With r²SCAN, we obtain for the tetragonal BaMnRhP2 (100) surface in #119 (5.9 Å slab) a magnetization M of 0.67 μB per atom.